First-principles data

formula, space group, theory, 4p orbital population per Ga atom (occupied states), EF-referenced center of mass of the occupied Ga 4p partial DOS [eV]
tetragonal FeGa2SrZn, "P4/mmm, no. 123", DFT (r2SCAN), 2.6, -2.63